Simulation summary

* trigonal TiZrHfN₃ (P3m1, No. 156), +0.5% uniaxial strain along [0001]: rev-vdW-DF2 DOS within ~0.2 eV of EF 0.355 states/eV per atom
* Cd2SeTe (P-6m2), at 6 GPa: PBEsol DOS within ~0.2 eV of EF 0.158 states/eV per atom, average band velocity magnitude at EF 4.290 10⁵ m/s
* PtRu3Ge2Si2 (Amm2): PBEsol DOS within ~0.2 eV of EF 0.446 states/eV per atom
* cubic TcO₂ (technetium dioxide) (Fm-3m, No. 225): PBEsol DOS within ~0.2 eV of EF 1.264 states/eV per atom, average band velocity magnitude at EF 1.802 10⁵ m/s, energy per atom referenced to the P21/c structure 334.0 meV per atom
* Ga3AlN2As2 (P3m1), on the lattice of Ga3AlN2P2: PBE DOS within ~0.2 eV of EF 0.115 states/eV per atom
* hexagonal SnMgLi (P6₃/mmc, No. 194), on the lattice of LiHgSn: LDA (VWN) (remark: doubtful) DOS within ~0.2 eV of EF 0.382 states/eV per atom
* Ti4C3N (R-3m), -0.75% biaxial strain in the (0001) plane: PBE DOS within ~0.2 eV of EF 0.214 states/eV per atom, strain energy Es 2.189 meV per atom, mean in-plane stress (negative in compression) -4.480 GPa
* trigonal HfSrBr₂ (P-3m1, No. 164): PBEsol DOS within ~0.2 eV of EF 0.459 states/eV per atom, average band velocity magnitude at EF 3.139 10⁵ m/s
* tetragonal NbHfSr₂O₆ (P4/mmm, No. 123): LDA DOS within ~0.2 eV of EF 0.230 states/eV per atom
* AlBNAs (P3m1): r2SCAN DOS within ~0.2 eV of EF 0.134 states/eV per atom
* trigonal TaTiC (P3m1, No. 156), on the lattice of TiMoC: RPBE DOS within ~0.2 eV of EF 0.843 states/eV per atom, average band velocity magnitude at EF 2.980 10⁵ m/s
* FeB-type LaSi (Pnma), at 2 GPa: PBE+D4 DOS within ~0.2 eV of EF 0.817 states/eV per atom